First-principles data

We ran DFT (PBEsol) on La$_2$C$_2$N$_4$BrCl (space group Pm, monoclinic) (1 + 1 superlattice) (remark: doubtful) and found that its effective mass of electrons is 1.83 m_e.
When CrC (space group P6$_3$/mmc, hexagonal) is calculated with DFT (PBEsol), the V/N is 8 Å³/atom.
We ran SevenNet-l3i5 (machine-learned potential) on TiZrHf$_2$N$_2$ (space group P2/m, monoclinic) (2 + 2 superlattice) and found that its incompressibility is 186 GPa.
We ran SCAN+rVV10 on SnPb$_2$MgS$_4$ (space group C2/m, monoclinic) (remark: doubtful: it includes the strain energy of another functional's geometry) and found that its ΔH$_f$ is -0.8 eV per atom.